DFT results

Q: What does rev-vdW-DF2 give for CH2NH(a) → CH2(a) + NH(a), CoSi(100), Co/Si termination?
A: The C-N distance in the transition state (breaking bond) is 2.16 Å, the magnitude of the transition state's imaginary frequency (rigid slab) is 318 cm-1, the net Bader charge on the adsorbate in the transition state is -1.23 e and the zero-point correction to the forward barrier is -0.13 eV.

Q: What does rev-vdW-DF2 give for the reaction CH2N* → CH2* + N* on Mo(321)?
A: The C-N distance in the transition state (breaking bond) is 1.99 Å, the magnitude of the transition state's imaginary frequency (rigid slab) is 415 cm-1, the net Bader charge on the adsorbate in the transition state is -1.56 e and the zero-point correction to the forward barrier is -0.08 eV.

Q: What does rev-vdW-DF2 give for the reaction CNH2* → NH2* + C* on Si-terminated ZrSi2(021) (axes c < a < b)?
A: The C-N distance in the transition state (breaking bond) is 2.01 Å, the magnitude of the transition state's imaginary frequency (rigid slab) is 333 cm-1, the net Bader charge on the adsorbate in the transition state is -2.34 e and the zero-point correction to the forward barrier is -0.08 eV.

Q: What does rev-vdW-DF2 give for *CH2N → *CH2 + *N over Ru(10-15)?
A: The C-N distance in the transition state (breaking bond) is 2.09 Å, the magnitude of the transition state's imaginary frequency (rigid slab) is 374 cm-1, the net Bader charge on the adsorbate in the transition state is -1.07 e and the zero-point correction to the forward barrier is -0.09 eV.

Q: What does rev-vdW-DF2 give for the reaction CH2NH2* → CH2* + NH2* on Al/Ir-terminated IrAl(110)?
A: The C-N distance in the transition state (breaking bond) is 2.10 Å, the magnitude of the transition state's imaginary frequency (rigid slab) is 312 cm-1, the net Bader charge on the adsorbate in the transition state is -0.47 e and the zero-point correction to the forward barrier is -0.11 eV.

Task: estimate the rev-vdW-DF2 result for CH2NH2* → CH2* + NH2* on the Si-terminated TiSi(210) surface (b < c < a).
Answer: C-N distance in the transition state (breaking bond) 2.12 Å, magnitude of the transition state's imaginary frequency (rigid slab) 338 cm-1, net Bader charge on the adsorbate in the transition state -1.13 e and zero-point correction to the forward barrier -0.15 eV

Task: estimate the rev-vdW-DF2 result for the surface reaction HCN(ad) → CH(ad) + N(ad) on the Si termination of tetragonal MoSi2(112) in the presence of preadsorbed Si (16.9 atoms per nm²) (surface cell area 1.24 nm²) (remark: the layer has a lower arrangement that the search missed; the barrier may be too high, as the path starts above the reactants' lowest state; the surface itself rearranges; counts from the reactant's rearranged layer; the top may be too high, as its layer is in a higher form than the reactant's).
Answer: C-N distance in the transition state (breaking bond) 2.17 Å, magnitude of the transition state's imaginary frequency (rigid slab) 312 cm-1, net Bader charge on the adsorbate in the transition state -3.05 e and zero-point correction to the forward barrier -0.05 eV

Q: What does rev-vdW-DF2 give for *CH3C(C)N → *CH3CC + *N over Co(0001)?
A: The C-N distance in the transition state (breaking bond) is 1.97 Å, the magnitude of the transition state's imaginary frequency (rigid slab) is 420 cm-1, the net Bader charge on the adsorbate in the transition state is -1.20 e and the zero-point correction to the forward barrier is -0.07 eV.

Task: estimate the rev-vdW-DF2 result for *CH3NH2 → *CH3 + *NH2 on the Si-terminated (111) facet of C54-TiSi2.
Answer: C-N distance in the transition state (breaking bond) 2.26 Å, magnitude of the transition state's imaginary frequency (rigid slab) 488 cm-1, net Bader charge on the adsorbate in the transition state -0.46 e and zero-point correction to the forward barrier -0.17 eV

Q: What does rev-vdW-DF2 give for the bond scission of adsorbed CH2NH2 that gives CH2* and NH2* on the Al-terminated (100) surface of RuAl (remark: a stray imaginary mode, so a lower structure may lie near)?
A: The C-N distance in the transition state (breaking bond) is 2.85 Å, the magnitude of the transition state's imaginary frequency (rigid slab) is 176 cm-1, the net Bader charge on the adsorbate in the transition state is -1.52 e and the zero-point correction to the forward barrier is -0.23 eV.

Q: What does rev-vdW-DF2 give for the reaction CCN* → C2* + N* on Ir(111)?
A: The C-N distance in the transition state (breaking bond) is 1.95 Å, the magnitude of the transition state's imaginary frequency (rigid slab) is 463 cm-1, the net Bader charge on the adsorbate in the transition state is -1.10 e and the zero-point correction to the forward barrier is -0.09 eV.

Task: estimate the rev-vdW-DF2 result for CCN* → C2* + N* on the Si-terminated NbSi2(10-12) surface.
Answer: C-N distance in the transition state (breaking bond) 1.83 Å, magnitude of the transition state's imaginary frequency (rigid slab) 477 cm-1, net Bader charge on the adsorbate in the transition state -3.53 e and zero-point correction to the forward barrier -0.06 eV

Task: estimate the rev-vdW-DF2 result for HCN* -> CH* + N* on RhSi(011) with the MnP structure, Si-terminated, in the b < a < c setting.
Answer: C-N distance in the transition state (breaking bond) 2.01 Å, magnitude of the transition state's imaginary frequency (rigid slab) 395 cm-1, net Bader charge on the adsorbate in the transition state -2.04 e and zero-point correction to the forward barrier -0.06 eV

Task: estimate the rev-vdW-DF2 result for the bond scission of adsorbed CH3NH that gives CH3* and NH* on the Si-terminated (110) surface of Mo3Si.
Answer: C-N distance in the transition state (breaking bond) 1.97 Å, magnitude of the transition state's imaginary frequency (rigid slab) 565 cm-1, net Bader charge on the adsorbate in the transition state -1.17 e and zero-point correction to the forward barrier -0.20 eV

Task: estimate the rev-vdW-DF2 result for CH3NCH(a) → CH3N(a) + CH(a), Al3Sc(111), Al/Sc termination.
Answer: C-N distance in the transition state (breaking bond) 2.02 Å, magnitude of the transition state's imaginary frequency (rigid slab) 456 cm-1, net Bader charge on the adsorbate in the transition state -2.55 e and zero-point correction to the forward barrier -0.10 eV

Task: estimate the rev-vdW-DF2 result for CNH* dissociation into NH* and C* on the Si-terminated CoSi2(111) surface (remark: the surface itself rearranges).
Answer: C-N distance in the transition state (breaking bond) 2.16 Å, magnitude of the transition state's imaginary frequency (rigid slab) 318 cm-1, net Bader charge on the adsorbate in the transition state -2.57 e and zero-point correction to the forward barrier 0.00 eV

Task: estimate the rev-vdW-DF2 result for the reaction CH3N* → CH3* + N* on Si-terminated HfSi(210) (axes b < c < a).
Answer: C-N distance in the transition state (breaking bond) 2.14 Å, magnitude of the transition state's imaginary frequency (rigid slab) 456 cm-1, net Bader charge on the adsorbate in the transition state -1.70 e and zero-point correction to the forward barrier -0.13 eV

Q: What does rev-vdW-DF2 give for CH3NH2(a) → CH3(a) + NH2(a), NiAl(110), Al/Ni termination?
A: The C-N distance in the transition state (breaking bond) is 2.39 Å, the magnitude of the transition state's imaginary frequency (rigid slab) is 481 cm-1, the net Bader charge on the adsorbate in the transition state is -0.50 e and the zero-point correction to the forward barrier is -0.22 eV.

Task: estimate the rev-vdW-DF2 result for the reaction CH2N* → CH2* + N* on Si-terminated tetragonal WSi2(112) (remark: the surface itself rearranges).
Answer: C-N distance in the transition state (breaking bond) 1.79 Å, magnitude of the transition state's imaginary frequency (rigid slab) 580 cm-1, net Bader charge on the adsorbate in the transition state -2.07 e and zero-point correction to the forward barrier -0.07 eV

Task: estimate the rev-vdW-DF2 result for CH3C(CH2)(CH3)N* → CH3C(CH2)CH3* + N* on the Si-terminated Mo5Si3(110) surface.
Answer: C-N distance in the transition state (breaking bond) 2.49 Å, magnitude of the transition state's imaginary frequency (rigid slab) 139 cm-1, net Bader charge on the adsorbate in the transition state -1.62 e and zero-point correction to the forward barrier -0.08 eV

Task: estimate the rev-vdW-DF2 result for *CH3N → *CH3 + *N over Rh(111).
Answer: C-N distance in the transition state (breaking bond) 1.93 Å, magnitude of the transition state's imaginary frequency (rigid slab) 523 cm-1, net Bader charge on the adsorbate in the transition state -0.52 e and zero-point correction to the forward barrier -0.10 eV

Task: estimate the rev-vdW-DF2 result for the reaction CHNH2* → NH2* + CH* on Ni-terminated δ-Ni2Si(100) (axes b < a < c).
Answer: C-N distance in the transition state (breaking bond) 2.07 Å, magnitude of the transition state's imaginary frequency (rigid slab) 256 cm-1, net Bader charge on the adsorbate in the transition state -0.93 e and zero-point correction to the forward barrier -0.12 eV

Task: estimate the rev-vdW-DF2 result for the surface reaction CNH_ads → NH_ads + C_ads at the Ni/Si-terminated (111) surface of NiSi.
Answer: C-N distance in the transition state (breaking bond) 1.92 Å, magnitude of the transition state's imaginary frequency (rigid slab) 415 cm-1, net Bader charge on the adsorbate in the transition state -2.67 e and zero-point correction to the forward barrier -0.05 eV

Q: What does rev-vdW-DF2 give for the reaction CNH2* → NH2* + C* on Al-terminated Al3Ta(110)?
A: The C-N distance in the transition state (breaking bond) is 2.10 Å, the magnitude of the transition state's imaginary frequency (rigid slab) is 319 cm-1, the net Bader charge on the adsorbate in the transition state is -2.57 e and the zero-point correction to the forward barrier is -0.08 eV.

Task: estimate the rev-vdW-DF2 result for the elementary step CCN* → C2* + N* at the Al/Co-terminated (110) surface of CoAl.
Answer: C-N distance in the transition state (breaking bond) 1.87 Å, magnitude of the transition state's imaginary frequency (rigid slab) 411 cm-1, net Bader charge on the adsorbate in the transition state -2.55 e and zero-point correction to the forward barrier -0.07 eV

Task: estimate the rev-vdW-DF2 result for the bond scission of adsorbed CH3NH2 that gives CH3* and NH2* on the Si-terminated (111) surface of NiSi2.
Answer: C-N distance in the transition state (breaking bond) 2.19 Å, magnitude of the transition state's imaginary frequency (rigid slab) 526 cm-1, net Bader charge on the adsorbate in the transition state -0.42 e and zero-point correction to the forward barrier -0.15 eV

Q: What does rev-vdW-DF2 give for the CNH_ad → NH_ad + Cad step on the Si-terminated PtSi(011) slab (bulk cell with b < a < c) (remark: the surface itself rearranges)?
A: The C-N distance in the transition state (breaking bond) is 2.22 Å, the magnitude of the transition state's imaginary frequency (rigid slab) is 355 cm-1, the net Bader charge on the adsorbate in the transition state is -1.85 e and the zero-point correction to the forward barrier is -0.02 eV.

Q: What does rev-vdW-DF2 give for the bond scission of adsorbed CH2NH that gives CH2* and NH* on the Al-terminated (110) surface of Al3Ti?
A: The C-N distance in the transition state (breaking bond) is 1.88 Å, the magnitude of the transition state's imaginary frequency (rigid slab) is 577 cm-1, the net Bader charge on the adsorbate in the transition state is -1.93 e and the zero-point correction to the forward barrier is -0.12 eV.